Calculated properties

Formula & Functional & Remark & n-SBH [eV] & p-SBH [eV] \\
\hline
P-62m Pd2Si(0001) on Fm-3m RbCl(100) & r²SCAN+rVV10 with HSE06 band edges & this method failed a lab check: a barrier's change between two metals on one substrate & 2.40 & 3.90 \\